First-principles data

formula & space group & case & method & remark & result \\
\hline
the reaction MoCl2* → MoCl* + Cl* on Mo(110) precovered with 5.3 C per nm² & - & 1.12 nm² cell & harmonic transition-state theory on r²SCAN+rVV10//rev-vdW-DF2 & the same calculation in rev-vdW-DF2 missed its lab check on clean surfaces' barriers; the surface itself rearranges; the layer rearranges into a higher form than its reference, and a lower one may exist; the layer has a lower arrangement that the search missed & 300 °C reverse rate constant per site at unit coverages, log10(k/s⁻¹) 5.5 \\
amorphous multicomponent oxide with In, Ga and Zn cations in a mole ratio of 2:1:1 & - & In atom (with a share of the trapped electrons; neighbours O at 2.12, 2.25, 2.26 and 2.30 Å; nearest metal Zn at 2.90 Å; 2.6 Å from the defect) at interstitial H (charge -1; as a hydroxyl; nearest metals In at 2.6 Å, Zn at 2.6 Å, In at 2.6 Å, In at 2.6 Å and Zn at 2.7 Å) & r²SCAN ΔSCF & not checked against measurements; a learned potential made the glass; it may ionize in a larger cell; metals trap two of the electrons, and in HSE06 such forms are almost never as stable as charge +1; without the cell's charged background, about 0.2 eV higher per unit of positive charge & core-electron binding energy shift ΔCEBE of In 3d from the In mean in the defect-free film -0.73 eV \\
O-vacancy defect near the interface of an amorphous HfO$_2$ film on amorphous In$_3$GaZn$_2$O$_8$ & - & 6.3 Å into the amorphous In3GaZn2O8 from interface 2, total charge +1, reaction: H in the O vacancy → the vacancy + H on a nearby anion & r²SCAN + transition-state theory with a kT/h prefactor & one path at one site in one model; the products have a lower arrangement; not checked against measurements & log10(k$_{rev}$/s⁻¹) with zero-point energy correction at 125 °C 0.0; log10(k$_{rev}$/s⁻¹) with zero-point energy correction at 400 °C 5.5 \\
gaseous Cu(NEt2) & - & name: (diethylamido)copper & r²SCAN-D4//ωB97X-D3(BJ) & not checked against measurements & vertical IP 6.73 eV; adiabatic IP 6.52 eV; vertical electron affinity 0.88 eV; EA_ad 0.95 eV; anion VDE 1.07 eV \\
a-Ga$_2$O$_3$ & - & O atom (bonded to 4 Ga at 1.85 to 2.06 Å), defect-free, quenched sample 3 & HSE06 on r²SCAN geometries & such values missed their lab check; a learned potential made the glass & oxygen-17 quadrupolar coupling C_Q 3.23 MHz \\
MeOH adsorbed on amorphous SiO2 with 4.1 OH per nm² & - & coverage 0.69 per nm², intact & CCSD(T)-corrected RPA+rSE//r²SCAN+rVV10 & this method missed its lab check; one small patch, and a learned potential made the glass; the surface is metastable, as it has a lower form & ΔE$_{ads}$ (negative means binding) -0.82 eV \\
layered hexagonal phase of AlN containing zinc at 6.25% and molybdenum at 2.08% of the cation sites, constrained to stay flat & - & stress-free, one quasi-random Al44Zn3MoN48 cell & r2SCAN & not checked against measurements & lattice parameter a 3.301 Å; cell parameter c 4.199 Å \\
otherwise clean Ge(001)-2×1 & - & reaction SiH2* → SiH* + H* (decomposition of an adsorbed fragment; the group's H moves to a surface Ge atom that is bonded to its site) bridging neighbouring atoms of two dimers in one row (Ge and Sn), 2.56 nm² cell & transition-state theory on rev-vdW-DF2//r²SCAN+rVV10 & r2SCAN+rVV10 missed its lab check on barriers; the surface rearranged as it relaxed & decadic logarithm of the kinetic constant in 1/s from the starting configuration of the reaction path at 300 °C 6.4; decadic logarithm of the kinetic constant in 1/s from the starting configuration of the reaction path at 400 °C 7.4; decadic logarithm of the kinetic constant in 1/s from the starting configuration of the reaction path at 500 °C 8.2 \\
gas-phase ion-pair formation e⁻ + SiN → Si⁻ + N⁺ + e⁻ & - & parent molecule: silicon mononitride & PBE0-D3(BJ)//ωB97X-D3(BJ) & not checked against measurements & thermodynamic energy threshold E$_{thr}$ at 0 K 17.66 eV \\
Rh1 Si1 & #62 & O at a vacancy trap on the Rh sublattice, O next to 3 Si, including the vacancy's formation, O taken from O2 gas, removed Rh referred to the pure element & PBEsol on rescaled r²SCAN geometries & not checked against measurements & solution energy E$_{sol}$ excluding zero-point energy 0.17 eV; E$_{sol}$ incl. r2SCAN ZPE 0.22 eV \\
isolated Al⁰–Au⁰ atom pair & - & lowest electronic state found, classical scattering by the repulsive part of the potential, by centre-of-mass energy & scalar-relativistic LDA & not checked against measurements & diffusion cross-section Q⁽¹⁾ at E = 100 eV 3.94 Å²; diffusion cross-section Q⁽¹⁾ at E = 300 eV 2.45 Å²; diffusion cross-section Q⁽¹⁾ at E = 1000 eV 1.28 Å²; diffusion cross-section Q⁽¹⁾ at E = 3000 eV 0.643 Å² \\
amorphous In-Ga-Zn oxide (In:Ga:Zn = 5:1:6) & - & O atom (bonded to 1 Ga and 2 Zn; 1.63 Å from the defect) at interstitial H (charge -1; as a hydroxyl; nearest metals Zn at 2.3 Å, Zn at 2.3 Å, Zn at 2.5 Å, In at 2.6 Å and Ga at 2.7 Å) & r2SCAN & such values missed their lab check; a learned potential made the glass; it may ionize in a larger cell; metals trap two of the electrons, and in HSE06 such forms are almost never as stable as charge +1; includes a lasting rearrangement of the glass & oxygen-17 quadrupolar coupling C_Q 2.70 MHz; η$_Q$ 0.80 \\
bare Si(100), with buckled dimers (p(2×2)) & - & C atom (bonded to 3 C) of intact adsorbed Pt(MeCp)Me3, coverage 0.85 per nm² & r²SCAN ΔSCF on r²SCAN+rVV10 geometries & its lab check passed, but had no case like this; partly dissociated, with a bond stretched by over 18%; at best metastable, as a reacted form is lower; less sure, as electrons probably drifted into a level that the hole pulls down & C 1s core ionization energy (relative to the vacuum level of the surface with no adsorbate, calibrated using one experimental peak) 289.52 eV \\
bare Ir(111) surface & - & reaction SiMe3* → SiMe2* + Me* (further dissociation; following SiMe3(NMe2) → SiMe3* + NMe2*; the grafted Si is bonded to one Ir of the surface), 1.02 nm² cell & transition-state theory on r²SCAN+rVV10 & not checked against measurements & decadic logarithm of the kinetic constant in 1/s from the starting configuration of the reaction path at 100 °C 7.7; decadic logarithm of the kinetic constant in 1/s from the starting configuration of the reaction path at 200 °C 8.6; decadic logarithm of the kinetic constant in 1/s from the starting configuration of the reaction path at 300 °C 9.2; decadic logarithm of the kinetic constant in 1/s from the starting configuration of the reaction path at 400 °C 9.7 \\
amorphous multicomponent oxide with In, Ga and Zn cations in a mole ratio of 10:1:1 & - & O vacancy (charge +1) & r2SCAN & not checked against measurements; a learned potential made the glass; such forms are almost never the stable ones; some sites may ionize in a larger cell; some sites ionize in HSE06 & second-moment width √M$_2$ of the whole EPR spectrum from In, Ga and H hyperfine couplings (mean value for 9 sites) 215.5 mT; square root of the second central moment of the full In, Ga and H EPR hyperfine pattern, minimum over 9 sites 46.4 mT; square root of the second central moment of the full In, Ga and H EPR hyperfine pattern, maximum over 9 sites 464.0 mT; SD (1σ) of the rms width of the whole EPR hyperfine pattern (In, Ga and H nuclei, 9 sites) 141.9 mT \\
amorphous multicomponent oxide with In, Ga and Zn cations in a mole ratio of 1:2:1 & - & O atom (neighbours Ga at 1.88 Å (which has 4 O), Ga at 1.92 Å (5 O), Ga at 1.93 Å (4 O), Zn at 2.30 Å (5 O); 2.41 Å from the defect) at interstitial H (charge -1; as H on metal; nearest metals Ga at 1.7 Å, Zn at 1.7 Å, Ga at 2.5 Å, Zn at 2.7 Å and Ga at 3.0 Å) & r2SCAN & not checked against measurements; a learned potential made the glass; usually not the lowest form at this charge; includes a lasting rearrangement of the glass; without the cell's charged background, about 0.2 eV higher per unit of positive charge; with the core hole its sign may differ & O 1s binding energy shift in the initial-state approximation, relative to the O mean in the pristine film 0.24 eV; initial-state O 1s core-level binding energy shift relative to the same atom in the defect-free structure 0.54 eV \\